First-principles data

We ran RPBE//rev-vdW-DF2 on CNH2 adsorbed on η2-CuAl(001) terminated by Al and Cu (axes b < c < a) (remark: the same calculation in rev-vdW-DF2 missed its lab check) and found that its ΔE_form with CH4, NH3 and H2 gases as the energy reference is 2.77 eV.